Calculated properties

1. (100)-oriented PbCs<sub>2</sub>F<sub>2</sub>Cl<sub>2</sub> surface (I4/mmm, No. 139), 4.9 Å slab: N12-SX computed band gap 5.14 eV
2. Cs3La3TeS5 (Cm): N12-SX computed band gap 3.07 eV